Co3Ge2Mn (space group P-3m1)
functional: DFT-r2SCAN
mass per unit volume: 8.91 g cm⁻³
E_compound − E_competing phases: 30 meV/atom
E_coh: 4.38 eV per atom
D(EF): 0.28 per eV per atom

CuInMnSe3 (space group Cm)
functional: r2SCAN+rVV10
formation energy per atom: -0.64 eV per atom

shirokshinite (F2KMg2NaO10Si4)
functional: DFT-PBEsol
G-modulus: 23 GPa
Young modulus: 61 GPa

GeH6Na2O6 (space group R-3)
functional: r2SCAN+rVV10
remark: without LO-TO splitting
top zone-centre optical mode: 3652 cm^-1

Y3NbO7 (space group C2221)
functional: DFT-HSE06
κL along the highest-κL direction (BTE, HSE06, 300 K): 3.07 W/mK

half-Heusler BiNiY
functional: Boltzmann equation in the hybrid HSE06
off-diagonal fraction κOD/κL at room temperature from phonon Boltzmann transport at the HSE06 level: 0.85 %
anisotropy factor κ_lat(max)/κ_lat(min) at room temperature from the BTE with the HSE06 hybrid functional: 1.00
lowest directional lattice thermal conductivity at room temperature from the Boltzmann transport equation with HSE06: 7.65 W/mK
mean relative phonon linewidth at room temperature (BTE, HSE06): 0.72 %
average lattice thermal conductivity at room temperature (HSE06): 7.65 W/mK

Ge2Ir2Th (space group P4/nmm)
functional: DFT-r2SCAN
G-modulus: 70 GPa
Young modulus: 187 GPa

ZnCN2 (space group I-42d)
functional: DFT-HSE06
magnetization M: 0.00 μ_B/atom

Bi3STe2 (space group P-3m1)
functional: HSE06 with spin-orbit coupling
Weyl node separation (nodes closest to EF, HSE06): 0.00 Å⁻¹
log₁₀ of the HSE06 free-electron density n (cm⁻³) at room temperature: 19.3

InSiTe3 (space group R-3)
functional: HSE06+D3
formation energy per atom: -0.28 eV per atom

Ho4O12Zr3 (space group P-1)
functional: DFT-r2SCAN
remark: 4f moments left out
magnetization M: 0.00 μ_B/atom

N3ScZr2 (space group P-3m1)
functional: DFT-r2SCAN
r2SCAN resistivity of a square wire of width 8 nm at room temperature, including any spin-orbit correction: 25.5 μΩ·cm
electron transport relaxation time τtr at room temperature (Drude model, r2SCAN, incl. any SOC correction): 6.6 fs
Ziman resistivity ρe-ph at T = 77 K (r²SCAN plus SOC correction, if any): 1.28 μΩ·cm
r2SCAN plasma energy including any spin-orbit correction: 6.61 eV
relative increase in electron-phonon resistivity with temperature at room temperature in r²SCAN (spin-orbit correction included, if any): 0.446 % per K
maximum-to-minimum directional resistivity ratio: 1.37